DFT results

crystal & space group & system & method & density of states within about 0.4 eV of the Fermi energy [states/eV per atom] \\
\hline
ordered W$_{0.5}$Mo$_{0.5}$Ge$_{0.5}$Si$_{1.5}$ & P4mm, No. 99 & In at the Ge position (In$_{\mathrm{Ge}}$), 1 in every 4 substituted & DFT-PBEsol & 0.198 \\